LAK on r2SCAN geometries gives an In atom (with a share of the trapped electrons; neighbours O at 2.07, 2.09 and 2.21 Å; nearest metal Zn at 2.63 Å; 1.83 Å from the defect) at an O vacancy holding one H (charge -1; as H on metal; the missing O was bonded to 2 In, 1 Ga and 1 Zn; nearest metals Zn at 1.8 Å, In at 1.8 Å, Ga at 1.9 Å, In at 2.7 Å and Ga at 3.3 Å) in a-InGaZnO4 (cooling rate 270 K/ps) (remark: such values missed their lab check, which had only other elements; a learned potential made the glass; it may ionize in a larger cell; metals trap two of the electrons, and in HSE06 such forms are almost never as stable as charge +1; includes a lasting rearrangement of the glass) a C_Q(¹¹⁵In) of -361 MHz and an electric-field-gradient (EFG) asymmetry η of 0.56.